Computed values

1. ZnSiN2 in P-6m2: LDA minimum optical phonon frequency ω_min at the Γ point (imaginary modes negative) -234.6 1/cm
2. ZrCl (zirconium(I) chloride), 2D slab, +0.8% biaxial strain in its plane: PET-OMAD-S (machine-learned potential) minimum optical phonon frequency ω_min at the Γ point (imaginary modes negative) 85.88 1/cm
3. In₃AlN₃Sb in No. 6: PET-OMat-S (machine-learned potential) minimum optical phonon frequency ω_min at the Γ point (imaginary modes negative) 46.95 1/cm
4. Al₂PAs in No. 160: LDA minimum optical phonon frequency ω_min at the Γ point (imaginary modes negative) 86.46 1/cm, direction-averaged optical dielectric constant 8.865
5. Pb2SnHfO6 in P4mm: SevenNet-0 (machine-learned potential) minimum optical phonon frequency ω_min at the Γ point (imaginary modes negative) -56.37 1/cm
6. Mg₄Zn₃O₇ in No. 166, R-3m order with 43% unlike pairs: rigid-ion Morse (force field) minimum optical phonon frequency ω_min at the Γ point (imaginary modes negative) 78.59 1/cm
7. Sn2Sb2O7 in P21/c: MACE-MPA-0 (machine-learned potential) minimum optical phonon frequency ω_min at the Γ point (imaginary modes negative) -40.69 1/cm
8. Mn₃Ni₃Sn₂ in No. 38: SevenNet-l3i5 (machine-learned potential) minimum optical phonon frequency ω_min at the Γ point (imaginary modes negative) 84.93 1/cm
9. Cd₈Se₇Te in No. 12: PET-OMAD-S (machine-learned potential) minimum optical phonon frequency ω_min at the Γ point (imaginary modes negative) 24.63 1/cm
10. SiGe in P-6m2, -0.8% uniaxial strain along [11-20]: GFN1-xTB (tight binding) minimum optical phonon frequency ω_min at the Γ point (imaginary modes negative) 47.01 1/cm
11. GeSb₂Se₂Te₂ in No. 44: PET-OMAD-S (machine-learned potential) minimum optical phonon frequency ω_min at the Γ point (imaginary modes negative) -75.54 1/cm
12. alpha-nickel sulphide, +1% biaxial strain in the (0001) plane: MACE-MPA-0 (machine-learned potential) minimum optical phonon frequency ω_min at the Γ point (imaginary modes negative) 59.94 1/cm
13. AlF3 in Pm-3m, started as Pm-3m: PBE minimum optical phonon frequency ω_min at the Γ point (imaginary modes negative) 212.6 1/cm, direction-averaged optical dielectric constant 1.901
14. rhombohedral elemental antimony: SevenNet-l3i5 (machine-learned potential) minimum optical phonon frequency ω_min at the Γ point (imaginary modes negative) 94.82 1/cm
15. WMo₂ in No. 164, -1% biaxial strain in the (0001) plane: PET-MAD-S 1.6 (machine-learned potential) minimum optical phonon frequency ω_min at the Γ point (imaginary modes negative) 160.2 1/cm
16. FeCoPt₃Ni₃ in No. 115: SevenNet-l3i5 (machine-learned potential) minimum optical phonon frequency ω_min at the Γ point (imaginary modes negative) 78.43 1/cm